{"formula": "ZnSnAs2", "sg": "#115", "xc": "r²SCAN+rVV10", "E_f [eV/atom]": -0.25, "experimental value": "ZnSnAs2 (I-42d): formation enthalpy = -58.6 kJ/mol"}
{"formula": "Ba3Sr2Si2N6", "sg": "C2/c", "xc": "DFT (r2SCAN)", "E_f [eV/atom]": -1.16}
{"formula": "BaV4O8", "sg": "C2/m", "xc": "r²SCAN+U", "E_f [eV/atom]": -2.61}
{"formula": "Li2CuSb", "sg": "#216", "xc": "DFT (r2SCAN)", "E_f [eV/atom]": -0.48}
{"formula": "Sr2MnMoO6", "sg": "P21/c", "xc": "r²SCAN+U", "E_f [eV/atom]": -2.65}
{"formula": "Zr2S3", "sg": "#12", "xc": "DFT (r2SCAN)", "E_f [eV/atom]": -1.87}
{"formula": "Ca3MoO6", "sg": "#14", "xc": "DFT (r2SCAN)", "E_f [eV/atom]": -2.93}
{"formula": "Na2PtO2", "sg": "#71", "xc": "DFT (r2SCAN)", "E_f [eV/atom]": -1.25}